DFT results

Compound, System, Theory, Remark, ¹⁷O QCC (C_Q) [MHz]
InGaZnO4 (amorphous), "O atom (bonded to 1 In and 3 Zn at 1.98 to 2.21 Å), melt-quench model no. 5, without defects", HSE06 on r2SCAN geometries, such values missed their lab check; a learned potential made the glass, 4.27